Calculated properties

monoclinic FePS [P2/m] by hybrid DFT (HSE06) -> calculated bandgap energy 0.00 eV; vs experimental value: FePS (arsenopyrite type, P21/c): band gap = 0.25 eV (ceramic, thermal gap, from resistivity above 500 K, resistivity vs temperature)
triclinic C$_{22}$H$_{20}$CuN$_{4}$O$_{6}$ [P$\bar{1}$] by r2SCAN+rVV10 shifted to the HSE06 gap -> E$_{onset}$ (direct absorption, α = 1/μm) 3.36 eV, calculated blueshift of the absorption onset from the bandgap 0.03 eV, E$_{onset}$ (direct absorption, α = 10/μm) 4.85 eV, direct optical absorption coefficient α at λ = 589 nm 0.00 per μm, η$_{max}$ of an ideal 0.5 μm thick solar cell (direct transitions only) 0.5 %
Mg2Ti [P-3m1] by DFT (r2SCAN) -> Bader partial charge averaged over Mg sites 0.76 e, Bader partial charge averaged over Ti sites -0.46 e
orthorhombic FeBr$_{2}$Cl [Imm2] by r2SCAN+U+rVV10 -> m$_{h}$* (∥ a) 1.5 m_e, b-axis hole effective mass 2.3 m_e, effective mass of holes in the c direction 16 m_e
tetragonal SnRb [I4$_{1}$/acd] by DFT (r2SCAN) -> VB1–VB2 splitting 0.18 eV
CaNiGa [P4/nmm] by DFT (r2SCAN) -> Ni–Ga nearest-neighbor distance 2.41 Å, Ca–Ni nearest-neighbor distance 2.98 Å
orthorhombic BaBr2 [Pnma] by r2SCAN with spin–orbit coupling -> valence-band spin-splitting energy 0.00 meV, k-linear spin-splitting coefficient of the valence band 0.00 eV Å, conduction-band spin splitting Δ$_{c}$ 0.00 meV, linear spin-splitting coefficient of the conduction band 0.00 eV Å
RhPdGa2 [P4/mmm] by DFT (r2SCAN) -> Bader partial charge averaged over Rh sites -0.67 e, Bader partial charge averaged over Pd sites -0.51 e, Bader partial charge averaged over Ga sites 0.59 e